DFT (LDA) gives the (112̄0) As5 Ga4 In1 surface in R3m (4.1 Å thick) (remark: doubtful: it includes the strain energy of another functional's geometry) a surface energy of 0.60 J/m².
PBEsol+D3 predicts that the (112̄0) As1 Cd1 Cl1 Mg1 surface in P3m1 (6.6 Å thick) (remark: doubtful: it includes the strain energy of another functional's geometry) has a surface energy of 0.45 J/m².
PET-MAD-S 1.6 (machine-learned potential) predicts that the (010) surface of BiSbSeTe2 in Cm (8.5 Å film) has a surface energy of 0.30 J/m².
DFT-PBE gives the (11-20) surface of RhCu in P-6m2 (6.7 Å film) a surface energy of 1.89 J/m².
DFT-r2SCAN predicts that the (010) surface of TaNbAsP in Imm2 (6.8 Å film) (remark: doubtful: it includes the strain energy of another functional's geometry) has a surface energy of 2.54 J/m².
PBEsol+SOC predicts that the (101̄1) trigonal tellurium surface (9.5 Å thick) (remark: doubtful: it includes the strain energy of another functional's geometry) has a surface energy of 0.21 J/m².
optB86b-vdW+U gives the (110) γ-copper monoiodide surface (14.7 Å thick) (remark: doubtful: it includes the strain energy of another functional's geometry) a surface energy of 0.28 J/m².
DFT (LDA) gives the (010) Al1 As1 B1 N1 surface in Cm (6.6 Å thick) (remark: doubtful: it includes the strain energy of another functional's geometry) a surface energy of 1.12 J/m².